Computed values

| Crystal | Case | Method | Vertical distance from the sheet midplane [Å] | Bader charge of Sr [e] | Hirshfeld-partitioned spin magnetization on Sr [μ_B] | Spin moment of the whole cell (N↑ − N↓) [μ_B] | d$_{min}$(Sr–S) [Å] | Energy cost of deforming the sheet [eV] |
|---|---|---|---|---|---|---|---|---|
| single Sr atom on freestanding pristine monolayer 1T-SnS$_{2}$ | activated state for permeation through the membrane | r2SCAN+rVV10 | 1.77 | 1.55 | 0.00 | 0 | 2.74 | 6.13 |